DFT results

1. tantalum trialuminide (No. 139), Ta-rich by 0.2 at.%, D0_22 phase: r2SCAN + transition-state theory with r2SCAN vibrations (remark: this method missed its lab check on diffusion in compounds; a lower path may exist) Ea of Ta net-transport diffusivity (not tracer) at 300 °C, ⊥ c 2.56 eV, lg(D⊥c/(cm²/s)) of Ta, net-transport non-tracer diffusivity, T = 100 °C -39.1, lg(D⊥c/(cm²/s)) of Ta, net-transport non-tracer diffusivity, T = 300 °C -27.0, lg(D⊥c/(cm²/s)) of Ta, net-transport non-tracer diffusivity, T = 400 °C -23.6, pre-exponential factor of the net-transport (non-tracer) diffusion coefficient of Ta in the basal plane 4e-05 cm²/s, basal-plane activation volume ΔV* of the net-transport diffusion coefficient of Ta (not the tracer coefficient) 0.81 atomic volumes
2. tantalum disilicide (No. 180), 0.2 at% Si above stoichiometry: RPBE + transition-state theory with r2SCAN vibrations (remark: the same calculation in r2SCAN missed its lab check on diffusion in compounds; a lower path may exist) activation energy for net-transport (non-tracer) diffusion of Ta along the c axis at 300 °C 4.28 eV, log10 D_Ta (cm²/s) at 100 °C, ∥ c, net transport, not tracer -62.0, log10 D_Ta (cm²/s) at 300 °C, ∥ c, net transport, not tracer -41.8, log10 D_Ta (cm²/s) at 400 °C, ∥ c, net transport, not tracer -36.2